Calculated properties

Q: What does r²SCAN+U give for Mg2NiO3 (P-3m1) (remark: the magnetic order is undecided)?
A: The net spin moment is 0.33 Bohr magnetons per atom.

Task: estimate the DFT-r2SCAN result for the (101) surface plane of Ga₄InMg₂ (I4/mmm).
Answer: work function 4.28 eV

Q: What does DFT-r2SCAN give for CuAs₂ (Pnnm)?
A: The volume per atom is 17.3 A^3/atom.

Q: What does DFT-r2SCAN give for CaC (Immm)?
A: The formation enthalpy is -0.08 eV atom⁻¹.

Task: estimate the Boltzmann equation in r²SCAN, with Ge's mass set to 28.1 result for Be₂GeSiN₄ (Pmn2₁) (temperature: 300, mass of: Ge, mass: 28.1).
Answer: relative coherence contribution to the lattice thermal conductivity at 300 K (BTE, r2SCAN, one element's mass changed) 0.19 %, relative weight of four-phonon processes in the scattering of heat-conducting phonons at 300 K after changing the mass of one atomic species (r2SCAN Boltzmann transport) 1.8 %, phonon MFP at 50% κL accumulation at 300 K from the r2SCAN BTE with the atomic mass of one element modified 181.5 nm, lattice thermal conductivity along the a axis at 300 K from the Boltzmann transport equation in r2SCAN with the atomic mass of one element changed 158.65 W/mK, r2SCAN lattice thermal conductivity κ_lat in the b direction at 300 K from the Boltzmann transport equation with one element's mass altered 113.78 W/mK and c-axis lattice thermal conductivity at 300 K from the Boltzmann transport equation in r2SCAN with the atomic mass of one element altered 134.28 W/mK

Task: estimate the r²SCAN, for the best-conducting or the mean polarisation result for NbSiSb (P4/nmm) (remark: above a zero of ε1 at 0.45 eV that is too damped to count).
Answer: energy of the first plasmon for the polarisation of highest conductivity or averaged over polarisations 19.16 eV

Q: What does DFT-r2SCAN give for PbZn₁₁ (I4₁/amd)?
A: The net spin moment is 0.00 Bohr magnetons per atom.

Task: estimate the DFT-r2SCAN result for NbTi₃Mg₈CO₇N₄ (P3m1).
Answer: net spin moment 0.00 Bohr magnetons per atom

Q: What does DFT-r2SCAN give for the (121) surface plane of Ni₄Co (I4/m)?
A: The work function is 4.94 eV.

Task: estimate the r²SCAN, from the optical spectrum result for PtMnSi (F-43m).
Answer: Drude plasma frequency 5.83 eV

Q: What does r²SCAN+rVV10 give for ZnHg₃S₄ (P-43m)?
A: The bulk modulus B0 is 66 GPa.

Task: estimate the DFT-r2SCAN result for the (001) surface plane of Ga₄Zn₃N₆ (Pnnm).
Answer: surface energy 1.66 J/m^2

Q: What does r²SCAN+rVV10 give for HfRu₂Si (Fm-3m)?
A: The volume per atom is 14.4 A^3/atom.

Task: estimate the DFT-HSE06 result for HgCdTe2 (P3m1).
Answer: calculated bandgap 0.55 eV

Task: estimate the DFT-r2SCAN result for BiAlS3 (Pnma).
Answer: volume per atom 21.5 A^3/atom

Task: estimate the r²SCAN+rVV10 result for the (103) surface plane of WTaSi₄ (P4/mmm).
Answer: surface energy 2.61 J/m^2

Task: estimate the r²SCAN+DMFT at 600 K with a fixed double counting result for MnCaB₄ (Cmmm).
Answer: relative change in resistivity for a tenfold reduction in the assumed scattering rate 23 % and κe(600 K) from paramagnetic DMFT 4.3 W/mK

Q: What does r²SCAN+rVV10 give for the (113) surface plane of SnCdCs₂ (P4₂/m) (remark: may be polar)?
A: The surface energy is 0.36 J/m^2.

Task: estimate the isotropic Eliashberg theory in r²SCAN result for TiZrN₂ (R-3m) (spin-orbit: if heavy).
Answer: Tc (isotropic Migdal–Eliashberg) 12.6 K

Task: estimate the DFT-r2SCAN result for CdNi₄Dy (F-43m).
Answer: volume per atom 14.0 A^3/atom

Task: estimate the r²SCAN+rVV10 result for Ga₄AuAg₃Te₈ (P222₁).
Answer: net spin moment 0.00 Bohr magnetons per atom

Task: estimate the DFT-r2SCAN result for Be₃Ni₂Si (R3m).
Answer: theoretical density 5.27 g/cm^3, ΔE vs. competing phases 81 meV per atom, cohesive energy 4.54 eV atom⁻¹ and DOS at EF 0.28 per eV per atom

Q: What does TASK give for 2H-MoS2 (P63/mmc)?
A: The calculated bandgap is 1.14 eV.

Q: What does r²SCAN+U give for Zn3MoO6 (R3)?
A: The volume per atom is 10.8 A^3/atom.

Task: estimate the strained cells' stresses (r²SCAN+rVV10) result for InBiSe₃ (R3m).
Answer: P-wave modulus (AMSET input) 55 GPa

Task: estimate the DFT-r2SCAN result for Ca₅Si₂N₆ (C2/m).
Answer: bulk modulus B0 104 GPa

Task: estimate the DFT-r2SCAN result for GeSi₂P₄ (I-42m).
Answer: volume per atom 19.5 A^3/atom

Task: estimate the DFT-r2SCAN result for Au₂BaSiS₄ (I222).
Answer: bulk modulus B0 34 GPa

Task: estimate the DFT-HSE06 result for GaInGeAs₂ (Imm2).
Answer: calculated bandgap 0.63 eV

Task: estimate the r²SCAN+rVV10 result for VSbO₅ (C2/c).
Answer: volume per atom 13.3 A^3/atom

Task: estimate the optB86b-vdW result for Sr2As (R-3m).
Answer: theoretical density 3.22 g/cm^3, ΔE vs. competing phases 125 meV per atom and DOS at EF 0.68 per eV per atom

Task: estimate the r²SCAN+rVV10 result for the (120) surface plane of BeGeN₂ (Pna2₁).
Answer: surface energy 2.33 J/m^2